Q: What does DFT (r2SCAN) give for PdIn8Sn2 (C2/m)?
A: The plasma frequency is 5.85 eV, the rms Fermi velocity is 9.37 ×10⁵ m/s, the resistivity times mean free path is 14.2 ×10⁻¹⁶ Ω m², the lowest plasma frequency is 4.78 eV, the highest plasma frequency is 6.39 eV and the resistivity times mean free path along best axis is 12.3 ×10⁻¹⁶ Ω m².

Q: What does DFT (r2SCAN) give for Cs3Na2AgF9 (P-3m1)?
A: The plasma frequency is 0.46 eV, the rms Fermi velocity is 0.46 ×10⁵ m/s, the resistivity times mean free path is 121 ×10⁻¹⁶ Ω m², the lowest plasma frequency is 0.20 eV, the highest plasma frequency is 0.54 eV and the resistivity times mean free path along best axis is 90.2 ×10⁻¹⁶ Ω m².

Task: estimate the DFT (r2SCAN) result for Ca3Rh9Sn3Si2 (P-62m).
Answer: plasma frequency 2.32 eV, rms Fermi velocity 3.16 ×10⁵ m/s, resistivity times mean free path 33.9 ×10⁻¹⁶ Ω m², lowest plasma frequency 1.80 eV, highest plasma frequency 3.11 eV and resistivity times mean free path along best axis 18.4 ×10⁻¹⁶ Ω m²

Task: estimate the DFT (r2SCAN) result for TiRh4Zn2Ge (P4/mmm).
Answer: plasma frequency 3.80 eV, rms Fermi velocity 5.48 ×10⁵ m/s, resistivity times mean free path 19.7 ×10⁻¹⁶ Ω m², lowest plasma frequency 3.48 eV, highest plasma frequency 4.38 eV and resistivity times mean free path along best axis 15.7 ×10⁻¹⁶ Ω m²